First-principles data

| compound | space group | case | method | result |
|---|---|---|---|---|
| orthorhombic PbPd₃S₄ | Pmmm, no. 47 | - | DFT (LDA) | ρ_calc 6.670 g/cm^3; average nearest-neighbor distance ⟨d_NN⟩ 2.348 Å; a-axis length 3.438 Å; length of lattice vector b 3.623 Å; unit-cell edge length c 13.09 Å; mean distance between the palladium site and the 4 closest atoms 2.297 Å |
| rhombohedral ordered Mg₀.₅Zn₀.₅ | R3̄m, no. 166 | at 5 GPa | DFT (r2SCAN) | ρ_calc 4.465 g/cm^3; average nearest-neighbor distance ⟨d_NN⟩ 2.786 Å; shortest Zn nearest-neighbor distance 2.786 Å |